{"compound": "thermal ALD cycle for RuAl on the Al-terminated (100) face of RuAl with RuH2(PF3)4 in the first half-cycle and AlH3(N(CH3)3) in the second", "system": "doses: 10 Pa for 2 s then 100 Pa for 10 s, with 5 s purges", "method": "a mean-field microkinetic model on rev-vdW-DF2 (worse than guessing on published processes)", "remark": "this model missed its lab check; growth from the precursor alone may be false; some by-products' volatility is assumed; the cycles deposit an excess of the co-reactant's metal, off the film's composition, with solid AlP favoured; the co-reactant alone keeps depositing its own metal; the outcome rests on a by-product's vapour pressure, which is very unsure", "net Al growth per cycle (300 °C) [atoms/nm²]": 2700, "net Ru growth per cycle (300 °C) [atoms/nm²]": 0.43}
{"compound": "thermal atomic layer deposition of RhAl from RhF6, followed by Al(CH3)2Cl and then H2, on the mixed Al/Rh-terminated RhAl(110) surface", "system": "doses: 10 Pa for 2 s then 100 Pa for 10 s then 100 Pa for 10 s, with 5 s purges", "method": "a mean-field microkinetic model on r2SCAN+rVV10//rev-vdW-DF2 (worse than guessing on published processes)", "remark": "this model missed its lab check; saturation is unsure, as dense layers rebuild the surface; self-limited growth; the amount may depend on the film's assumed reach; the cycles swing, perhaps falsely, and their mean is taken", "net Al growth per cycle (400 °C) [atoms/nm²]": 2.8, "net Rh growth per cycle (400 °C) [atoms/nm²]": 3.3}
{"compound": "thermal ALD of CuAl2 on Al-terminated θ-CuAl2(001) from Cu(P(CH3)3)Cp, then AlH(CH3)2", "system": "doses: 10 Pa for 2 s then 100 Pa for 10 s, with 5 s purges", "method": "a mean-field microkinetic model on RPBE//rev-vdW-DF2 (worse than guessing on published processes)", "remark": "this model missed its lab check; the precursor already loosens a ligand as it lands; the model has no sink for the precursor's carbon, so any that stays limits growth; saturation is unsure, as dense layers rebuild the surface; the cycles deposit an excess of the co-reactant's metal, off the film's composition, with solid C favoured; the co-reactant alone keeps depositing its own metal", "net Al growth per cycle (400 °C) [atoms/nm²]": 1700, "net Cu growth per cycle (400 °C) [atoms/nm²]": 0.64}